## monoclinic Zn3MgSeTe2S [Pm, no. 6]
PBEsol results
average volume per atom: 25.3 Å³/atom

## Ni2In2SnSb [P-4m2]
HISS results
average volume per atom: 19.5 Å³/atom

## LaTiTaO6 [P-31c], +1% biaxial strain in the (0001) plane
r2SCAN results
average volume per atom: 13.6 Å³/atom

## MgTa2Sn [P4/mmm]
rMS-RPBEl results
average volume per atom: 18.8 Å³/atom

## triclinic TlTeS [P1, no. 1]
PBEsol results
average volume per atom: 28.2 Å³/atom

## tetragonal NbZrAs [I4/mmm, no. 139]
PBEsol results
average volume per atom: 18.0 Å³/atom

## tetragonal Cu3WMg2 [P4/mmm, no. 123]
PBEsol results
average volume per atom: 14.2 Å³/atom

## cubic TiNH [F-43m, no. 216]
TPSS results
average volume per atom: 8.5 Å³/atom

## Y2Ni2Ga [Immm], +1.5% biaxial strain in the (001) plane
r2SCAN results
average volume per atom: 18.6 Å³/atom

## rhombohedral AlInPAs [R3m, no. 160], biaxial ε∥ = +2%, (0001) plane
PBEsol+D3(BJ) results
average volume per atom: 24.1 Å³/atom

## orthorhombic PdY2Ge [Amm2, no. 38]
LDA results
average volume per atom: 21.5 Å³/atom

## In3AlP2As2 [Cmm2]
PBEsol results
average volume per atom: 25.3 Å³/atom